Cd2SeSO8 [Pm], +2% biaxial strain in the (001) plane / r2SCAN meta-GGA / calculated bandgap 2.71 eV